Calculated properties

Task: estimate the ωB97M-V/SMD//B3LYP-D4 result for the third saddle point along the reaction path for Nb–O bond rupture by HCl in water-solvated NbO(OH)₂-ONbO(OH)₂ (cluster model for Nb₂O₅) (3 further explicit waters, etchant at 1 mol/L, its parts already together, a path on which the metal first binds the new group; at this point: Nb-O breaks).
Answer: WBI of the Nb–O bond to the leaving group 0.05, IAO charge on the central Nb atom 1.73 e and IAO charge on the leaving O -0.80 e